Simulation summary

Crystal & Symmetry & Functional & Voigt–Reuss–Hill shear modulus [GPa] & E$_{VRH}$ [GPa] & Isotropic Poisson ratio (VRH) & Polycrystalline P-wave velocity [km s⁻¹] & Polycrystalline transverse sound velocity [km s⁻¹] \\
\hline
Hf$_2$Na$_2$O$_5$ & C2/m & DFT-PBEsol & 21.77 & 56.49 & 0.297 & 3.735 & 2.006 \\